Calculated properties

monoclinic Hg3Ga3SbAs2Te3 (Cm) / MACE-MPA-0 (machine-learned potential) / B0 41 GPa